Calculated properties

1. Sn2PtSe6 (space group C2/m), sheet, 2 layers: hybrid DFT (HSE06) calculated min. direct gap 1.598 eV